At the r2SCAN+rVV10 level, NaSn2Sb2 (R-3m) shows a magnetic moment per atom of 0.00 μB per atom.